Formula, System, Method, Remark, ¹⁷O A_iso [MHz], Anisotropic ¹⁷O hyperfine coupling constant b (A∥ = a + 2b) [MHz], ¹⁷O quadrupole coupling constant [MHz], Integrated spin magnetization in the atom's Voronoi volume [electrons]
alpha-aluminum(III) oxide, "Mg–Zn complex (MgAl–ZnAl), charge -1, spin 1/2, about C1 symmetry, nucleus: O with 3 Al at 1.83 to 1.94 Å and 1 Zn at 1.92 Å, 3.92 Å from the atom with the most spin", PBEsol on HSE06 geometries, "HSE06, which gave the structure, may spread the hole too far", -15.4, -16.2, 2.76, 0.098